Calculated properties

| Compound | Symmetry | experiment | Method | Remark | Result |
|---|---|---|---|---|---|
| VW4Sb | P4/nmm, no. 129 | - | DFT-r2SCAN | - | mean surface energy of the equilibrium shape 0.40 J/m²; share of the equilibrium shape on its main form of face 88 %; flatness of the equilibrium shape 15.09; elongation of the equilibrium shape 1; sphericity of the equilibrium shape 0.35 |
| ErSnTe | P4/nmm, no. 129 | - | DFT-r2SCAN | - | mean surface energy of the equilibrium shape 0.51 J/m²; share of the equilibrium shape on its main form of face 40 %; flatness of the equilibrium shape 1.56; elongation of the equilibrium shape 1; sphericity of the equilibrium shape 0.91; formation energy of a 5 nm particle -0.942 eV per atom |
| Li11Ga4C24 | P-3m1, no. 164 | - | DFT-r2SCAN | - | mean surface energy of the equilibrium shape 0.36 J/m²; share of the equilibrium shape on its main form of face 88 %; flatness of the equilibrium shape 12.45; elongation of the equilibrium shape 1; sphericity of the equilibrium shape 0.39 |
| Ti8C7 | P4_332, no. 212 | - | DFT-r2SCAN | - | mean surface energy of the equilibrium shape 1.96 J/m²; share of the equilibrium shape on its main form of face 100 %; flatness of the equilibrium shape 1; elongation of the equilibrium shape 1; formation energy of a 5 nm particle -0.795 eV per atom |
| Hf2RuOs | Fm-3m, no. 225 | - | DFT-r2SCAN | - | mean surface energy of the equilibrium shape 2.80 J/m²; share of the equilibrium shape on its main form of face 51 %; flatness of the equilibrium shape 1; elongation of the equilibrium shape 1; sphericity of the equilibrium shape 0.96; formation energy of a 5 nm particle -0.455 eV per atom |
| LaCeO2 | P-6m2 | - | DFT-r2SCAN | - | mean surface energy of the equilibrium shape 0.73 J/m²; share of the equilibrium shape on its main form of face 35 %; flatness of the equilibrium shape 1.13; elongation of the equilibrium shape 1; sphericity of the equilibrium shape 0.97; formation energy of a 5 nm particle -2.858 eV per atom |
| K6Ba6In5AlP12 | P2/c, no. 13 | - | r2SCAN+rVV10 | - | mean surface energy of the equilibrium shape 0.54 J/m²; share of the equilibrium shape on its main form of face 30 %; flatness of the equilibrium shape 1.22; elongation of the equilibrium shape 1.14; sphericity of the equilibrium shape 0.90; formation energy of a 5 nm particle -0.695 eV per atom |
| KHf4Si6Te2 | Cmmm, no. 65 | - | r2SCAN+rVV10 | - | mean surface energy of the equilibrium shape 0.82 J/m²; share of the equilibrium shape on its main form of face 57 %; flatness of the equilibrium shape 2.88; elongation of the equilibrium shape 1.12; sphericity of the equilibrium shape 0.76; formation energy of a 5 nm particle -0.581 eV per atom |
| Ti3CN | P3_112, no. 151 | - | DFT-r2SCAN | - | mean surface energy of the equilibrium shape 2.03 J/m²; flatness of the equilibrium shape 1; formation energy of a 5 nm particle -1.102 eV per atom |
| Sc4Hf4Hg3PbB12 | P3m1, no. 156 | - | DFT-r2SCAN | - | mean surface energy of the equilibrium shape 0.88 J/m²; share of the equilibrium shape on its main form of face 72 %; flatness of the equilibrium shape 5.42; elongation of the equilibrium shape 1; sphericity of the equilibrium shape 0.60; formation energy of a 5 nm particle -0.664 eV per atom |
| Sn | Ia-3, no. 206 | Sn (I41/amd): mean surface energy = 0.685 J/m² (at the melting point) | r2SCAN+rVV10 | with most of the surface rearranged | mean surface energy of the equilibrium shape 0.62 J/m²; share of the equilibrium shape on its main form of face 50 %; flatness of the equilibrium shape 1; elongation of the equilibrium shape 1; sphericity of the equilibrium shape 0.97; formation energy of a 5 nm particle 0.228 eV per atom |
| CeTh2C6 | C2/c | - | DFT-r2SCAN | - | mean surface energy of the equilibrium shape 0.96 J/m²; share of the equilibrium shape on its main form of face 63 %; flatness of the equilibrium shape 1.13; elongation of the equilibrium shape 1.03; sphericity of the equilibrium shape 0.81; formation energy of a 5 nm particle -0.225 eV per atom |
| Y3Ni2CuSi5Se | Pmmn | - | DFT-r2SCAN | - | mean surface energy of the equilibrium shape 0.35 J/m²; share of the equilibrium shape on its main form of face 82 %; flatness of the equilibrium shape 8.41; elongation of the equilibrium shape 1.04; sphericity of the equilibrium shape 0.48 |
| Co2AlSi | Fm-3m, no. 225 | - | DFT-r2SCAN | - | mean surface energy of the equilibrium shape 1.95 J/m²; flatness of the equilibrium shape 1; elongation of the equilibrium shape 1; sphericity of the equilibrium shape 0.90; formation energy of a 5 nm particle -0.342 eV per atom |
| Hf6OsTe2 | P-62m, no. 189 | - | DFT-PBEsol | - | mean surface energy of the equilibrium shape 1.45 J/m²; share of the equilibrium shape on its main form of face 56 %; flatness of the equilibrium shape 1; elongation of the equilibrium shape 1.35; sphericity of the equilibrium shape 0.93; formation energy of a 5 nm particle -0.243 eV per atom |
| CsLiNi6Sb2O12 | C2/m, no. 12 | - | r2SCAN+U | - | mean surface energy of the equilibrium shape 0.60 J/m²; share of the equilibrium shape on its main form of face 58 %; flatness of the equilibrium shape 3.06; elongation of the equilibrium shape 1.06; formation energy of a 5 nm particle -1.421 eV per atom |